Computed values

At the GGA-PBEsol level, InGaAl4N6 [P3m1] ((11-20) plane strained biaxially by +2.4%) shows an a-axis length of 3.232 angstrom, a lattice constant c of 15.94 angstrom, a volumetric mass density of 4.421 g/cc, an average distance from each atom to its closest neighbor of 1.938 angstrom, a shortest Al nearest-neighbour distance of 1.902 angstrom and a longest Al–X distance (X = first-shell neighbor) of 1.960 angstrom.
According to GGA-PBE, Sc5In2N7 [I4/mmm] has an a-axis length of 3.228 angstrom, a lattice constant c of 32.23 angstrom, a volumetric mass density of 5.461 g/cc, an average distance from each atom to its closest neighbor of 2.253 angstrom, a shortest In nearest-neighbour distance of 2.283 angstrom and a longest In–X distance (X = first-shell neighbor) of 2.374 angstrom.
According to LDA, Zn2AsBr [P3m1] ((11-20) plane strained biaxially by +1.5%) has an a-axis length of 4.087 angstrom, a lattice constant c of 6.764 angstrom, a volumetric mass density of 4.913 g/cc, an average distance from each atom to its closest neighbor of 2.407 angstrom, a shortest Br nearest-neighbour distance of 2.619 angstrom and a longest Br–X distance (X = first-shell neighbor) of 3.023 angstrom.
At the PBE+D3(BJ) level, CuAlCl2Br2 [Cm] shows an a-axis length of 12.05 angstrom, a unit-cell edge length b of 3.576 angstrom, a lattice constant c of 6.552 angstrom, a volumetric mass density of 3.825 g/cc, an average distance from each atom to its closest neighbor of 2.395 angstrom and an interaxial angle β in the conventional cell of 98.89 deg.
At the GGA-PBEsol level, Mg2Sn2STe3 [Pmmm] ((001) plane strained biaxially by +3%) shows an a-axis length of 4.312 angstrom, a unit-cell edge length b of 6.262 angstrom, a lattice constant c of 8.235 angstrom, a volumetric mass density of 5.234 g/cc, an average distance from each atom to its closest neighbor of 2.943 angstrom and a shortest S nearest-neighbour distance of 2.853 angstrom.
At the GGA-PBE level, Zr2Ti3N5 [R-3m] (+0.5% biaxial strain in the (0001) plane) shows an a-axis length of 3.130 angstrom, a lattice constant c of 37.82 angstrom, a volumetric mass density of 6.152 g/cc, an average distance from each atom to its closest neighbor of 2.184 angstrom, a shortest Ti nearest-neighbour distance of 2.159 angstrom and a longest Ti–X distance (X = first-shell neighbor) of 2.172 angstrom.
According to r²SCAN, ZrTi3N4 [Cmmm] (-1.6% biaxial strain in the (001) plane) has an a-axis length of 6.036 angstrom, a unit-cell edge length b of 8.532 angstrom, a lattice constant c of 3.104 angstrom, a volumetric mass density of 6.044 g/cc, an average distance from each atom to its closest neighbor of 2.116 angstrom and a shortest Ti nearest-neighbour distance of 2.078 angstrom.
According to rev-vdW-DF2, TaMoSe2Te2 [P-6m2] has an a-axis length of 3.462 angstrom, a lattice constant c of 13.57 angstrom, a volumetric mass density of 8.133 g/cc, an average distance from each atom to its closest neighbor of 2.679 angstrom, a shortest Ta nearest-neighbour distance of 2.782 angstrom and a longest Ta–X distance (X = first-shell neighbor) of 2.782 angstrom.